First-principles data

| compound | case | method | remark | result |
|---|---|---|---|---|
| α-cristobalite SiO2(101) with 2.4 OSiMe3 and 2.4 OH per nm² | C atom (in a molecule with no bond to the surface; bonded to H, O and C) of intact adsorbed butanal, coverage 0.61 per nm² | HSE06 ΔSCF on r2SCAN+rVV10 geometries | not checked against measurements; one of several forms of this termination; at best metastable, as a reacted form is lower; less sure, as electrons probably drifted into a level that the hole pulls down | core-level C 1s binding-energy shift (relative to C bonded to H, O and C in gaseous butanal) -0.82 eV |
| amorphous HfO2 with a surface OH density of 6.7 nm⁻² | C atom (bonded to 2 H and 2 F) of intact adsorbed CH2F2, coverage 0.84 per nm² | PBEsol ΔSCF on r2SCAN+rVV10 geometries | not checked against measurements; one small patch, and a learned potential made the glass; less sure, as electrons probably drifted into a level that the hole pulls down | C 1s core-electron binding energy shift (ΔCEBE) from C attached to 2 H and 2 F in an isolated CH2F2 molecule -1.58 eV |